hybrid DFT (HSE06) run on Ti4Mo3 [C2/m] (remark: doubtful: it includes the strain energy of another functional's geometry) finished: E_form = -0.1 eV atom⁻¹
rev-vdW-DF2 run on Pt2MoSe6 [C2/m] finished: E_form = -0.3 eV atom⁻¹
vdW-DF2 run on AlCo2Ta2P [I-42d] finished: E_form = -0.5 eV atom⁻¹
DFT (r2SCAN) run on SnCdS2 [Pmmm] finished: E_form = -0.5 eV atom⁻¹
RPA@r²SCAN run on CdCaOS [P6_3mc] (remark: doubtful: it includes the strain energy of another functional's geometry) finished: E_form = -1.9 eV atom⁻¹
MACE-MPA-0 (machine-learned potential) run on Ta4Li3CsO12 [Im-3] finished: E_form = -2.7 eV atom⁻¹
hybrid DFT (HSE06) run on Ba3PbO5 [P-43m] finished: E_form = -2.1 eV atom⁻¹
DFT (r2SCAN) run on Pb3RuFe2O9 [P4/mmm] (remark: doubtful) finished: E_form = -1.3 eV atom⁻¹
DFT (PBEsol) run on PtEuAs2 [Cmcm] finished: E_form = -0.9 eV atom⁻¹
DFT (r2SCAN) run on BiInS2 [C2/m] finished: E_form = -0.5 eV atom⁻¹
BEEF-vdW run on Co4SrBaO8 [P-31m] (remark: not the ground state; doubtful: it includes the strain energy of another functional's geometry) finished: E_form = -1.5 eV atom⁻¹
DFT (r2SCAN) run on GaCdAg6 [P4/mmm] finished: E_form = 0.0 eV atom⁻¹
DFT (r2SCAN) run on Hg2Cd5Se7 [R3m] finished: E_form = -0.6 eV atom⁻¹
hybrid DFT (HSE06) run on MgMnSTe [P4/mmm] (remark: not the ground state; doubtful: it includes the strain energy of another functional's geometry) finished: E_form = -0.9 eV atom⁻¹
MACE-MPA-0+D3(BJ) (machine-learned potential) run on AgNdSeTe [R-3m] finished: E_form = -1.1 eV atom⁻¹
PET-OMAD-S (machine-learned potential) run on Ga2ZnBa [Cmcm] finished: E_form = -0.4 eV atom⁻¹
SCAN run on SnCdMg4S6 [P2/m] finished: E_form = -1.3 eV atom⁻¹
MS1 run on Hg2Pb2SeTe3 [P-4m2] finished: E_form = -0.2 eV atom⁻¹
MACE-MPA-0 (machine-learned potential) run on PtTe [P42/m] finished: E_form = -0.3 eV atom⁻¹
DFT (LDA) run on ordered Ga2Te0.5Se2.5 [C2] finished: E_form = -0.4 eV atom⁻¹
DFT (PBEsol) run on NiLiC2O6 [R-3] finished: E_form = -1.4 eV atom⁻¹
DFT (r2SCAN) run on SnSb2Se2Te2 [Imm2] finished: E_form = -0.1 eV atom⁻¹
optPBE-vdW run on PdPtFe6 [Cm] (remark: doubtful: it includes the strain energy of another functional's geometry) finished: E_form = 0.0 eV atom⁻¹
optB88-vdW run on Ir2CrHf [P2/m] (remark: doubtful: it includes the strain energy of another functional's geometry) finished: E_form = -0.5 eV atom⁻¹